First-principles data

* In2GaPAs2 in #8, (010) face, film thickness 4.2 Å: DFT-PBEsol E_vac − E_CBM 3.6 eV
* ScInN2 in #141, (001) face, film thickness 6.8 Å: LAK E_vac − E_CBM 3.3 eV
* ZrPI in #156, 2D form, 4-layer: DFT (LDA) (remark: doubtful) work function 6.5 eV
* KInTe2 in #140, Ti(In), on 1 of 8 sublattice sites: DFT-PBEsol a-axis length 8.540 angstrom, unit-cell parameter c 7.265 angstrom, average of the 4 shortest interatomic distances from the doping site 2.679 angstrom, volume change per atom -0.415 %
* In4GaBP3As3 in #8: WC (remark: doubtful: it includes the strain energy of another functional's geometry) formation energy per atom -0.1 eV per atom
* PdCo3Si8 in #65: r2SCAN+rVV10 DOS near EF (about ±0.4 eV) 0.238 states/eV per atom
* FeNiB2 in Amm2, (010) surface, 7.3 Å film: DFT-PBE work function 4.7 eV
* PdZn in #166: DFT-PBEsol a-axis length 2.861 angstrom, unit-cell parameter c 11.99 angstrom, mass density 10.07 g/cm3, mean nearest-neighbor separation 2.592 angstrom, average distance from Pd to its 12 nearest neighbors 2.726 angstrom
* Al3Se2S, 2D form: PBE0@PBE ionisation energy 6.8 eV
* ReRu in #166, (10-10) face, film thickness 6.3 Å: DFT-PBEsol mean nearest-neighbor separation 2.581 angstrom, separation of the film's two opposite outermost atomic planes 5.178 angstrom, minimum nearest-neighbour distance 2.556 angstrom
* CeS in #225, (110) face, film thickness 10.1 Å: DFT (r2SCAN) calculated VBM–CBM gap 0.0 eV; vs observed: bulk CeS (cubic, Fm-3m): band gap 0 eV (metallic, no gap)
* Ti9WGe6 in #38, W(Ti)[0] (site 4 of 4), vs. pure elements, 32 atoms/cell: DFT-PBE defect formation enthalpy ΔHf 1.5 eV